Computed values

| crystal | space group | functional | net spin moment [μB per atom] |
|---|---|---|---|
| VO2 | Pnma | GGA-PBE | 0.33 |